zinc telluride [P4/nmm] | r2SCAN+D4 | formation enthalpy: -0.41 eV per atom; vs measured: ZnTe (F-43m): formation enthalpy = -119.3 kJ/mol (298 K)
LiTl$_3$O$_2$ [P-1] | HSE06 hybrid DFT | theoretical band-gap energy: 1.24 eV
YPt$_5$ [P6/mmm] | r2SCAN meta-GGA | rigidity modulus: 81 GPa | Young's modulus: 215 GPa
La$_2$BiTe [I4$_1$/amd] | r2SCAN+rVV10 | B$_0$: 57 GPa
MgIn2GeN4 [I-42m] | r2SCAN meta-GGA | energy of the next band above the CBM at the same k-point, relative to the CBM: 2.80 eV | closest approach in energy of the top valence band to the next lower band around the VBM: 0.00 eV | hole effective mass in the lightest direction: 1.19 m_0 | m$_h$* along the heaviest direction: 1.21 m_0 | magnitude of the exchange splitting of the valence band edge: 0.00 eV | splitting between the top two valence bands at the VBM: 0.00 eV
ScSeS [P-1] | HSE06 hybrid DFT | theoretical lowest direct bandgap: 1.84 eV | bandgap calculated with spin–orbit coupling (SOC): 1.76 eV
Ti$_4$AlC$_3$ [P6$_3$/mmc] | r2SCAN meta-GGA | rigidity modulus: 149 GPa | Young's modulus: 352 GPa
BaFeIrAs$_2$ [I-4m2] | r2SCAN meta-GGA | rigidity modulus: 28 GPa | Young's modulus: 75 GPa
YGeTe$_3$(100) [C2/m] | r2SCAN+rVV10 | WF: 5.56 eV
Zr$_4$CuN$_2$ [Cmcm], Vac$_{N}^{0}$, μ_N at the N-rich limit | r2SCAN meta-GGA | formation energy: 4.33 eV
Hf$_4$SnC$_3$ [P6$_3$/mmc] | r2SCAN meta-GGA | rigidity modulus: 132 GPa | Young's modulus: 320 GPa
Sc$_3$Sn [P6$_3$/mmc] | r2SCAN meta-GGA | net spin moment: 0.59 μ_B/atom
TiTaN [P2/m] | r2SCAN meta-GGA | net spin moment: 0.00 μ_B/atom
Ca$_2$Mg$_2$As$_3$ [C2/m] | HSE06 hybrid DFT | theoretical band-gap energy: 1.04 eV
NiMnV$_4$O$_{12}$(110) [C2] | r2SCAN+U | surface formation energy: 0.40 J/m2
ordered In$_{0.5}$Al$_{0.5}$N [P2$_1$] | r2SCAN meta-GGA | theoretical density: 5.56 g/cc | decomposition energy (negative if stable): 22 meV per atom | atomization energy per atom: 4.74 eV per atom